Calculated properties

LDA run on Ni2GeSi(0 0 1) slab in P21/m, 11.3 Å thin film (remark: doubtful: it includes the strain energy of another functional's geometry) finished: surface energy = 1.83 J/m2
LDA run on SrIrCoO6(11-20) slab in P312, 7.6 Å thin film (remark: doubtful: it includes the strain energy of another functional's geometry) finished: surface energy = 1.43 J/m2
PBEsol run on CuIn4(0 0 1) slab in P4/nbm, 17.3 Å thin film finished: surface energy = 0.52 J/m2
r²SCAN run on PtAgCu2(1 1 0) slab in P4/mmm, 7.9 Å thin film finished: surface energy = 1.61 J/m2